Simulation summary

At the optB88-vdW//rev-vdW-DF2 level, the reaction Mo((CH3)3CNH)(NH2)* → Mo((CH3)3CNH2)(NH)* on Mo/N-terminated β-Mo2N(001) (remark: the same calculation in rev-vdW-DF2 missed its lab check; the program warned about an electronic state) shows an activation barrier relative to the adsorbed reactant of 2.19 eV. According to r²SCAN + T-matrix and Boltzmann transport, a N_O center in ZnO (direction-averaged, q = -1, n_def = 1e20 cm⁻³, carrier-phonon scattering not included) (remark: this method missed its lab check on dopants that give free carriers; the defect's scattering is probably a little low) has a loss of lattice thermal conductivity (LTC) at 300 K of 5.7 % and an increase in thermal resistivity at 300 K of 1.3 m K/kW. At the ωB97X-D3(BJ) level, gaseous ClO⁺ (triplet, cation of: chlorine monoxide) shows a zero-point energy of 0.072 eV and an ω_harm of 1160 cm⁻¹. At the HSE06 on r²SCAN geometries level, Al-doped Si₃Ge (P-4m2, 1.5×10²¹ cm⁻³, 4.17% of Si sites substituted) (ordered alloy, periodic array of neutral dopants, site beside 2 Si and 2 Ge, at the undoped r2SCAN lattice, site symmetry mm2, no spin-orbit coupling) (remark: this method missed its lab check; another form is close in energy, and other methods may prefer it) shows a hole conductivity effective mass of 0.376 m₀ and an ω_p (unscreened) of 2.35 eV. At the r²SCAN level, F-43m InP containing 3.1×10²⁰ cm⁻³ of Si_In defects (1.56% of In sites) (periodic dopant array, charge state q = 0, cell fixed to the undoped r2SCAN+rVV10 lattice, no SOC) (remark: the same calculation in HSE06 missed its lab check; the sampled k-points may miss some valleys) shows an electron conductivity effective mass of 0.260 m₀ and an ω_p (unscreened) of 1.27 eV. At the scalar-relativistic PBE0 level, an isolated pair of neutral Na and Ge atoms (lowest electronic state found, head-on collision, by centre-of-mass energy) (remark: not checked against measurements) shows a r_min(E = 1000 eV) of 0.4433 Å and a r_min(E = 3000 eV) of 0.2921 Å. According to r²SCAN, Al (space group Fm3̄m) (under (110)[001] shear, all other stress components relaxed) (remark: past the first instability in r2SCAN) has a strain energy at 21% shear strain of 97.9 meV/atom, a strain energy at 24.5% shear strain of 129.1 meV/atom, a strain energy at 28% shear strain of 161.9 meV/atom, a strain energy at 31.5% shear strain of 195.4 meV/atom and a strain energy at 35% shear strain of 227.9 meV/atom. According to PBEsol, monoclinic (P21/c) ZrO2 with Ti on 6.25% of the cation sites (clamped to the polar phase's (111) plane at +1% biaxial strain, in its own lowest orientation, one quasi-random Zr30Ti2O64 cell) (remark: not checked against measurements) has an energy above the polar Pca2_1 film of 11.6 meV per formula unit.